Calculated properties

In3GaS4 (Cm) | DD-r2SCANH with spin-orbit coupling | excess of the least direct gap over the band gap by DD-r2SCANH: 0.00 eV
ScI<sub>3</sub> (R-3) | DD-r2SCANH with spin-orbit coupling | excess of the least direct gap over the band gap by DD-r2SCANH: 0.32 eV